{"compound": "MoO₁₂Pr₆", "space_group": "No. 148", "method": "the Bethe-Salpeter equation (on r2SCAN's bands)", "binding energy of the lowest singlet exciton by the Bethe-Salpeter equation [eV]": 0.864, "height of the lowest singlet exciton above the lowest triplet [meV]": 309.6, "separation of the lowest singlet from the first that isn't dark [meV]": 304}
{"compound": "cubic O₃Sc₂", "space_group": "No. 206", "method": "the Bethe-Salpeter equation (on r2SCAN's bands)", "binding energy of the lowest singlet exciton by the Bethe-Salpeter equation [eV]": 0.538, "best-polarised oscillator strength of the first bright exciton [per nm³]": 0.3, "total oscillator strength of the first bright exciton [per nm³]": 0.26, "separation of the lowest singlet from the first that isn't dark [meV]": 151, "height of the first bright exciton above the lowest singlet [meV]": 280}
{"compound": "K₂O₄Te", "space_group": "No. 14", "method": "the Bethe-Salpeter equation (on r2SCAN's bands)", "binding energy of the lowest singlet exciton by the Bethe-Salpeter equation [eV]": 1.381, "height of the lowest singlet exciton above the lowest triplet [meV]": 247.4, "separation of the lowest singlet from the first that isn't dark [meV]": 8, "height of the first bright exciton above the lowest singlet [meV]": 705}
{"compound": "Ca₃I₈Tl₂", "space_group": "No. 166", "method": "the Bethe-Salpeter equation (on r2SCAN's bands)", "binding energy of the lowest singlet exciton by the Bethe-Salpeter equation [eV]": 0.667, "height of the first bright exciton above the lowest singlet [meV]": 0.000, "separation of the lowest singlet from the first that isn't dark [meV]": 0.000, "total oscillator strength of the first bright exciton [per nm³]": 2.31, "best-polarised oscillator strength of the first bright exciton [per nm³]": 3.47, "height of the lowest singlet exciton above the lowest triplet [meV]": 439.4}
{"compound": "NaNdO₁₂Sr₂Ti₄", "space_group": "No. 111", "method": "the Bethe-Salpeter equation (on r2SCAN's bands)", "binding energy of the lowest singlet exciton by the Bethe-Salpeter equation [eV]": 0.388, "height of the lowest singlet exciton above the lowest triplet [meV]": 16.0, "separation of the lowest singlet from the first that isn't dark [meV]": 247}
{"compound": "Ca₃Ga₄O₉", "space_group": "No. 35", "method": "the Bethe-Salpeter equation (on r2SCAN's bands)", "binding energy of the lowest singlet exciton by the Bethe-Salpeter equation [eV]": 0.437, "best-polarised oscillator strength of the first bright exciton [per nm³]": 1.0, "total oscillator strength of the first bright exciton [per nm³]": 0.34, "separation of the lowest singlet from the first that isn't dark [meV]": 0.000, "height of the first bright exciton above the lowest singlet [meV]": 0.000}
{"compound": "CeMgO₈P₂", "space_group": "No. 119", "method": "the Bethe-Salpeter equation (on r2SCAN's bands)", "binding energy of the lowest singlet exciton by the Bethe-Salpeter equation [eV]": 1.179, "height of the lowest singlet exciton above the lowest triplet [meV]": 98.7, "best-polarised oscillator strength of the first bright exciton [per nm³]": 0.5, "total oscillator strength of the first bright exciton [per nm³]": 0.17, "separation of the lowest singlet from the first that isn't dark [meV]": 0.000, "height of the first bright exciton above the lowest singlet [meV]": 0.000}
{"compound": "Ga₂Sb₂C₄N₂H₁₆Se₇", "space_group": "No. 15", "method": "the Bethe-Salpeter equation (on r2SCAN's bands)", "binding energy of the lowest singlet exciton by the Bethe-Salpeter equation [eV]": 0.449, "height of the first bright exciton above the lowest singlet [meV]": 14, "separation of the lowest singlet from the first that isn't dark [meV]": 14, "total oscillator strength of the first bright exciton [per nm³]": 0.16, "best-polarised oscillator strength of the first bright exciton [per nm³]": 0.5, "height of the lowest singlet exciton above the lowest triplet [meV]": 184.7}